{"formula": "ZnTe:As (F-43m, N_As = 5.6×10²⁰ cm⁻³, 3.12% of Te sites)", "case": "periodic impurity array (q = 0), undoped r2SCAN+rVV10 latt. params., w/o SOC", "xc": "TASK on r2SCAN geometries", "remark": "the same calculation in HSE06 missed its lab check", "calculated change in the band gap on doping (between the host-like band edges) [eV]": -0.070}
{"formula": "amorphous GaF3", "case": "ligand transfer F* + Si(CH3)4 → CH3* + SiF(CH3)3, which hands CH3 to a top Ga atom (originally bonded to 5 F), 1.39 nm² cell", "xc": "RPBE//r2SCAN+rVV10", "remark": "not checked against measurements; one site of one small amorphous model; the product has a lower form", "reaction energy (from the separated reactants to the separated products) [eV]": 0.31, "desorption energy of the gaseous product [eV]": -0.04}
{"formula": "indium zinc oxide (amorphous, 2 In per 1 Zn)", "case": "In atom (with a share of the trapped electrons; neighbours O at 2.14, 2.19, 2.24 and 2.38 Å; nearest metal Zn at 2.84 Å; 1.81 Å from the defect) at an O vacancy holding one H (charge -1; as H on metal; the missing O was bonded to 2 In and 2 Zn; nearest metals Zn at 1.8 Å, In at 1.8 Å, Zn at 2.3 Å, In at 2.3 Å and Zn at 3.3 Å)", "xc": "HSE06 on r2SCAN geometries", "remark": "such values missed their lab check, which had only other elements; a learned potential made the glass; the structure isn't a minimum in HSE06; it may ionize in a larger cell; metals trap two of the electrons, and in HSE06 such forms are almost never as stable as charge +1", "quadrupole coupling C_Q of ¹¹⁵In [MHz]": 305, "field-gradient asymmetry η": 0.33}
{"formula": "wurtzite OZn", "case": "bismuth atom occupying a zinc lattice site, charge +2, spin 1/2, about C3v symmetry, nucleus: Bi with 4 O at 2.10 to 2.11 Å, part of the defect, 2.1 Å from the atom with the most spin", "xc": "HSE", "remark": "the isotropic part lacks core polarization", "isotropic ²⁰⁹Bi hyperfine coupling a [MHz]": 19480, "axial ²⁰⁹Bi hyperfine coupling b (A∥ = a + 2b) [MHz]": 12.3}